DFT results

orthorhombic ordered Mg0.75Zn0.25O (space group Pmmm) (at 300 K) was studied in r²SCAN, where its cubic anharmonicity of the forces at classical thermal amplitudes as a percentage of the harmonic term equals 13, its percentage contribution of four-phonon processes to the scattering of heat-carrying phonons equals 9 and its percentage contribution of tunneling to thermal conductivity equals 3.